DFT results

r2SCAN+rVV10 run on initially clean wurtzite ZnO(10-10) surface after adsorption of 3.0 HBr molecules per nm², 1.34 nm² cell (remark: from a provisional projection) finished: avg. ICOHP (O–Zn back bonds, intact), before modification, surface O binding 1 added H = -2.56 eV, mean ICOHP of remaining oxygen–zinc back bonds after the modification at surface O attached to 1 added H = -1.61 eV